Simulation summary

[r²SCAN+rVV10] KLiIn2Br8 (I-4m2): magnitude of CQ(Li) = 0.027 MHz, highest pure quadrupole resonance frequency of lithium = 0.014 MHz